Calculated properties

With PBEsol+SOC, we obtain for Al3CuLu2 (P3m1) (lattice parameters set to Y2CuAl3 values) a calculated energy band gap of 0.0 eV.